Computed values

vacuum-separated Hf₀.₅Zr₀.₅O₂ (1̄11) slab containing 5 cation layers and constructed from the monoclinic structure (space group P21/c), Hf/Zr in alternate layers, double-sided adsorption, 3 H₂O per side, cell area 44 Å² by LDA on r2SCAN+rVV10 geometries (remark: not checked against measurements; sensitive to the arrangement of H) → magnitude of the vacuum-level step across the film 0.01 eV
vacuum-separated ZrO₂ (001) slab containing 6 cation layers and constructed from the monoclinic structure (space group P21/c), with 1 NH in place of 1 O per face in a 27 Å² surface unit cell by r2SCAN+rVV10 (remark: not checked against measurements; sensitive to the arrangement of H) → magnitude of the vacuum-level step across the film 0.00 eV, IP − IP_bare (each from the bulk valence band edge and averaged over both faces) -0.97 eV